DFT results

Task: estimate the WC result for B1 cerium monosulfide (remark: doubtful).
Answer: density of states within about 0.2 eV of the Fermi level 1.730 states/eV per atom

Q: What does AM05 give for a (001)-oriented surface of NiCu (space group C2/m) (4.2 Å film)?
A: The density of states within about 0.2 eV of the Fermi level is 1.432 states/eV per atom.

Task: estimate the r²SCAN+rVV10 result for a (100)-oriented surface of CaPd2P2 (space group I4/mmm) (6.2 Å film) (remark: doubtful).
Answer: density of states within about 0.2 eV of the Fermi level 0.364 states/eV per atom

Q: What does r2SCAN meta-GGA give for the (001) surface of Ti (space group Fm-3m) (10.3 Å film)?
A: The density of states within about 0.2 eV of the Fermi level is 1.865 states/eV per atom.

Task: estimate the DFT (PBE) result for the (100) surface of SnP (space group I4mm) (11.5 Å film).
Answer: density of states within about 0.2 eV of the Fermi level 0.318 states/eV per atom

Q: What does DFT (PBE) give for a (100)-oriented surface of W2MoSi6 (space group C2/m) (17.6 Å film)?
A: The density of states within about 0.2 eV of the Fermi level is 0.244 states/eV per atom.

Task: estimate the r2SCAN meta-GGA result for a (001)-oriented surface of WNbSi4 (space group I41/amd) (16.0 Å film).
Answer: density of states within about 0.2 eV of the Fermi level 0.315 states/eV per atom

Q: What does DFT (PBE) give for a (110)-oriented surface of MoSi2-type Ti2Zn (10.6 Å film)?
A: The density of states within about 0.2 eV of the Fermi level is 1.352 states/eV per atom.

Q: What does r2SCAN meta-GGA give for a (11-20)-oriented surface of Si3C (space group R3m) (9.9 Å film)?
A: The density of states within about 0.2 eV of the Fermi level is 0.207 states/eV per atom.

Task: estimate the DFT (PBEsol) result for Bi3Sb (space group Cm) (remark: doubtful).
Answer: density of states within about 0.2 eV of the Fermi level 0.097 states/eV per atom

Q: What does DFT (PBEsol) give for a (010)-oriented surface of ordered NiP0.5As0.5 (space group C2/m) (5.2 Å film)?
A: The density of states within about 0.2 eV of the Fermi level is 0.689 states/eV per atom.

Q: What does DFT (PBEsol) give for a (100)-oriented surface of TaVN2 (space group Imm2) (7.1 Å film)?
A: The density of states within about 0.2 eV of the Fermi level is 0.677 states/eV per atom.

Task: estimate the DFT-LDA result for YBr (space group P-3m1).
Answer: density of states within about 0.2 eV of the Fermi level 1.380 states/eV per atom and mean Fermi velocity 2.030 10⁵ m/s

Task: estimate the DFT (PBEsol) result for a (10-10)-oriented surface of LiTlGe (space group P63mc) (3.9 Å film).
Answer: density of states within about 0.2 eV of the Fermi level 0.546 states/eV per atom

Q: What does r²SCAN+rVV10 give for a (11-20) film of ZrB2 (about 9 Å thick, with Nb for the outermost Zr)?
A: The density of states within about 0.2 eV of the Fermi level is 0.269 states/eV per atom.

Q: What does PW91 give for a (111)-oriented surface of Pd (palladium) (6.7 Å film)?
A: The density of states within about 0.2 eV of the Fermi level is 2.258 states/eV per atom.

Task: estimate the r2SCAN meta-GGA result for a (111)-oriented surface of CaF2-type cobalt disilicide (18.4 Å film).
Answer: density of states within about 0.2 eV of the Fermi level 0.453 states/eV per atom

Task: estimate the LDA (VWN) result for ordered In0.5Ga0.5Te (space group R-3m).
Answer: density of states within about 0.2 eV of the Fermi level 0.423 states/eV per atom and mean Fermi velocity 9.329 10⁵ m/s

Q: What does DFT (PBEsol) give for a (110)-oriented surface of D03 TaW3 (4.5 Å film)?
A: The density of states within about 0.2 eV of the Fermi level is 0.888 states/eV per atom.

Q: What does DFT (PBE) give for a (110)-oriented surface of cubic palladium diselenide (4.4 Å film)?
A: The density of states within about 0.2 eV of the Fermi level is 0.612 states/eV per atom.

Q: What does DFT (PBEsol) give for the (001) surface of HfZr2N3 (space group Immm) (4.8 Å film)?
A: The density of states within about 0.2 eV of the Fermi level is 0.617 states/eV per atom.

Task: estimate the DFT (PBEsol) result for a (100)-oriented surface of Ti2Ni2GeSi (space group Pmn21) (7.3 Å film).
Answer: density of states within about 0.2 eV of the Fermi level 0.986 states/eV per atom

Task: estimate the RPBE result for a (100)-oriented surface of V2RuCoSi2 (space group Pmn21) (3.7 Å film).
Answer: density of states within about 0.2 eV of the Fermi level 1.018 states/eV per atom

Task: estimate the DFT-LDA result for a (100)-oriented surface of IrCuAl4 (space group I422) (9.1 Å film).
Answer: density of states within about 0.2 eV of the Fermi level 0.382 states/eV per atom

Task: estimate the WC result for a (001) film of NiGe (about 9 Å thick, with Si for the outermost Ge) (remark: doubtful).
Answer: density of states within about 0.2 eV of the Fermi level 0.559 states/eV per atom

Task: estimate the DFT (PBE) result for hexagonal vanadium disilicide.
Answer: density of states within about 0.2 eV of the Fermi level 0.587 states/eV per atom

Q: What does DFT (PBEsol) give for a (11-20)-oriented surface of MoP (molybdenum phosphide) (space group P-6m2) (9.6 Å film)?
A: The density of states within about 0.2 eV of the Fermi level is 0.893 states/eV per atom.

Q: What does DFT (PBE) give for a (110)-cut slab of NiFe (about 9 Å thick ({100} on the underlying cubic axes), with Cu for the outermost Fe)?
A: The density of states within about 0.2 eV of the Fermi level is 0.804 states/eV per atom, the spin polarisation near the Fermi level is -52.63 % and the largest spin moment on one atom is 2.693 μB.

Task: estimate the r2SCAN meta-GGA result for MnCo2 (space group P-3m1).
Answer: density of states within about 0.2 eV of the Fermi level 1.485 states/eV per atom and mean Fermi velocity 2.977 10⁵ m/s

Task: estimate the DFT (PBE) result for a (110) film of K (about 11 Å thick, with Pb for the outermost K).
Answer: density of states within about 0.2 eV of the Fermi level 1.382 states/eV per atom

Task: estimate the DFT (PBEsol) result for a (0001)-oriented surface of Ni2Ga3 (space group P-3m1) (14.8 Å film).
Answer: density of states within about 0.2 eV of the Fermi level 0.287 states/eV per atom

Task: estimate the r2SCAN meta-GGA result for a (001)-oriented surface of α-Sr2VO4 (space group I4/mmm) (18.8 Å film).
Answer: density of states within about 0.2 eV of the Fermi level 0.317 states/eV per atom, spin polarisation near the Fermi level 94.29 % and largest spin moment on one atom 0.798 μB